First-principles data

We ran ωB97X-D3(BJ) on the transition state of the gas-phase protolysis Ru(CH2CHCH2)2(cod) + HCl → Ru(CH2CHCH2)(cod)Cl + CH3CHCH2 (singlet path, step 1 of 2; cod: 1,5-cyclooctadiene) and found that its H-C bond distance (bond that forms during the reaction) is 1.35 Å and its H-C MBO (bond formed on reaction) is 0.42. When the product complex of the gas-phase protolysis Cu(P(CH3)3)Cp + HI → Cu(P(CH3)3)I + CpH (singlet) is calculated with ωB97X-D3(BJ), the H-C bond distance (bond that forms during the reaction) is 1.10 Å and the H-C MBO (bond formed on reaction) is 0.92. We ran ωB97X-D3(BJ) on the transition state of the gas-phase protolysis Pt(MeCp)(CH3)(NH2)2 + NH3 → Pt(MeCp)(NH2)3 + CH4 (reaction path with 2S+1 = 1) and found that its length of the developing hydrogen–carbon bond is 1.38 Å and its Mayer bond index for the forming H-C bond is 0.50.